orthorhombic Pd$_{7}$CoB$_{4}$ [Amm2] by v2-sregTM → DOS near E$_{F}$ (about ±0.4 eV) 0.494 states/eV per atom, spin polarization around the Fermi energy -16.09 %, highest spin magnetic moment among all atomic sites 0.987 μB
tetragonal AlNi$_{2}$Ca [P4/mmm] by SevenNet-l3i5 (machine-learned potential) → elastic stiffness c44 44.57 GPa, ν$_{VRH}$ 0.308
BaSrCa2Se8 [P422] by HLE17 → electron effective mass 0.52 m0
monoclinic CdGePAs [C2] by PET-OMAD-S (machine-learned potential) → energy per atom referenced to the Cc atomic arrangement 3.919 meV/atom